First-principles data

GGA-PBEsol gives Mg2CdZnS4 in P3m1 a lowest zone-centre optic mode frequency (negative when imaginary) of 38.44 1/cm, a mean clamped-ion dielectric constant of 5.070, a directionally averaged lattice thermal conductivity κL at room temperature of 8.432 W/mK, a κ_lat ⊥ c at room temperature of 10.21 W/mK, a c-axis κ_lat at room temperature of 4.876 W/mK and an average κL at room temperature (isotopically pure) of 8.706 W/mK.

PET-OMAD-S+D3(BJ) (machine-learned potential) predicts that MgCdHg₂Se₄ in I-42m (-0.8% uniaxial strain parallel to [100]) has a lowest zone-centre optic mode frequency (negative when imaginary) of 13.86 1/cm.

MACE-MPA-0+D3(BJ) (machine-learned potential) predicts that Ba₃NiO₄ in R-3c (-2.4% uniaxial strain parallel to [11-20]) (remark: without LO-TO splitting) has a highest phonon wavenumber at q = 0 (without LO–TO splitting) of 491 1/cm.

BEEF-vdW gives Pt₂SiGe₂ in Cm a calculated band gap of 0.00 eV.

r²SCAN gives NbNi₆Cd in P4/mmm an E_f of -0.11 eV atom⁻¹.

r²SCAN gives TaWMoP₃ in R3 a basal-plane ρe-ph at room temperature of 21.88 uOhm cm, a 300 K lattice-scattering resistivity along c of 11.01 uOhm cm, an EPC constant λ of 0.347 and a 300 K electron mean free path of 7.038 nm.

SOGGA gives InAlPSb in R3m a cell volume per atom of 26.9 A^3/atom.

r2SCAN+D3(BJ) gives Li₂Ga₂Se₃Te in C2 ((010) in-plane biaxial strain of +2%, no out-of-plane cell relaxation) a calculated band gap of 2.37 eV.